Compound; Symmetry; Case; Functional; avg. NN distance (Se) [Å]; avg. NN distance (S) [Å]
PbSeS; P2/m; 1/1 SL; hybrid DFT (HSE06); 2.344; 2.065